| Formula | Space group | System | Method | Remark | Result |
|---|---|---|---|---|---|
| Rb4TiSe4 | P-43m | neutral Ti vacancy, 36-atom cell | DFT-PBEsol | - | net μ<sub>spin</sub> per cell 4 μ_B; highest spin magnetic moment among all atomic sites 0.524 μ_B |
| PtPd<sub>2</sub>Bi<sub>3</sub> (11-20) surface | R-3c | 7.4 Å thick film | DFT-PBE | - | calculated band gap E<sub>g</sub> 0.00 eV |
| Mg<sub>2</sub>CdO<sub>3</sub> | P2<sub>1</sub>/m | - | DFT-PBEsol | - | D<sub>calc</sub> 5.456 g/cm^3; average nearest-neighbor distance ⟨d<sub>NN</sub>⟩ 2.132 Å; lattice parameter a 5.411 Å; b 3.087 Å; unit-cell parameter c 7.616 Å; conventional unit cell angle β 90.39 degrees |
| Sc<sub>5</sub>Al<sub>3</sub>N<sub>8</sub> | C2/m | neutral Va<sub>Al</sub> (site 2 of 2), 32-atom supercell, elemental reference states | PET-OMat-S (machine-learned potential) | - | E<sub>f</sub> 7.72 eV |
| W<sub>3</sub>Mo<sub>4</sub> | C2/m | - | EAM (force field) | - | Voigt–Reuss–Hill shear modulus 137.1 GPa; Young's modulus (Voigt–Reuss–Hill average) 355.8 GPa |
| Sn<sub>2</sub>SiGeO<sub>8</sub> | C2 | - | DFT-PBEsol | - | D<sub>calc</sub> 4.112 g/cm^3; average nearest-neighbor distance ⟨d<sub>NN</sub>⟩ 1.750 Å; lattice parameter a 7.004 Å; b 7.000 Å; unit-cell parameter c 7.678 Å; conventional unit cell angle β 90.36 degrees |
| CsAuBr3 perovskite | #139 | (100)-oriented surface, 4.0 Å thick | PET-OMat-S (machine-learned potential) | - | specific surface energy 0.08 J/m^2 |
| SnSi<sub>3</sub> | P-4m2 | In<sub>Sn</sub>, on 1 of 8 sublattice sites | DFT (r2SCAN) | doubtful: it includes the strain energy of another functional's geometry | ΔE<sub>sub</sub> 0.48 eV |
| B19 TiPt (001) surface | Pmma | 9.6 Å thick film | DFT-PBE | - | electronic density of states near the Fermi level (within about 0.2 eV) 1.095 states/eV per atom |
| θ-CuGa<sub>2</sub> | - | Li<sub>Cu</sub>, on 1 of 8 sublattice sites | DFT (LDA) | - | electronic density of states near the Fermi level (within about 0.4 eV) 0.248 states/eV per atom |
| CsLiBr<sub>2</sub> (100) surface | P4/nmm | 13.1 Å thick film | DFT-PBE | - | specific surface energy 0.14 J/m^2 |
| CdSn<sub>5</sub>S<sub>6</sub> | Pm | Al<sub>Sn</sub> (site 3 of 5), on 1 of 10 sublattice sites | DFT (LDA) | - | calculated largest E<sub>g</sub> near the Fermi energy 0.581 eV; calculated electronic gap between occupied and empty levels 0.000 eV |